formula, space group, functional, shear modulus [GPa], elastic modulus [GPa]
Ni2CrOsO6, R-3, r2SCAN+U, 110, 279
V2NbO6, P1, r2SCAN+U, 73, 187
Zn2SeS, P-42c, r2SCAN+rVV10, 32, 85
Mn3YO5, P3m1, r2SCAN, 45, 123